We ran r²SCAN on orthorhombic NbPd$_{2}$Pt intermetallic [Pmmn, orthorhombic] and found that its enthalpy of formation is -0.6 eV per atom.
When La2Cu2In [P4/mbm] is calculated with r²SCAN, the enthalpy of formation is -0.4 eV per atom.